formula & symmetry & functional & remark & maximum spin magnetic moment on a single atom [μ_B] \\
\hline
ordered Mg$_{1.5}$Hg$_{0.5}$MnS$_{3}$ & P3m1 & PBEsol & not the ground state & 4.250 \\
ordered SnMnS$_{1.5}$Te$_{0.5}$ & Pm & LDA & - & 3.304 \\